rev-vdW-DF2//r2SCAN+rVV10 run on hydroxylated ZrO2(-111) (monoclinic) with 2.3 terminal OH, 2.3 bridging OH and 2.3 H2O per square nanometre, reaction O-H* + Hf(NEtMe)4 → O-Hf(NEtMe)3* + HNEtMe (first ligand exchange), 1.33 nm² cell (remark: r2SCAN+rVV10 missed its lab check on barriers; a higher saddle may lie on the way; the path ends above the lowest product, and the step's own rise may be far lower; the saddle covers only a later part of the step) finished: overall barrier (largest rise from any state to a later one, desorption included) = 0.39 eV
HSE06 on r2SCAN geometries run on amorphous gallium zinc oxide with an atomic Ga:Zn ratio of 1:5, O atom (bonded to 4 Zn; 3.11 Å from the defect) at an O vacancy holding two H (charge +2; as one H on metal and a hydroxyl; the missing O was bonded to 4 Zn; nearest metals Zn at 1.9 Å, Zn at 2.0 Å, Zn at 2.4 Å, Zn at 2.7 Å and Zn at 3.5 Å) (remark: such values missed their lab check; a learned potential made the glass; the sign means little, as η is near 1) finished: quadrupole coupling C_Q of ¹⁷O = -1.46 MHz